Compound & Case & Theory & Mean Bader charge of Mg [e] & Mean Bader charge of Hf [e] & Mean Bader charge of Zr [e] & Mean Bader charge of O [e] \\
\hline
magnesium-doped tetragonal Hf$_{0.5}$Zr$_{0.5}$O$_{2}$ (space group P42/nmc) with Mg on 3.12% of its cation sites and compensating vacancies on 1.56% of its O sites & polar-phase (111) in-plane lattice, ε$_{∥}$ = 0%, this phase in its lowest-energy epitaxial orientation, single quasirandom Zr$_{16}$Hf$_{15}$MgO$_{63}$ supercell & r2SCAN+rVV10 & 1.77 & 2.73 & 2.70 & -1.36 \\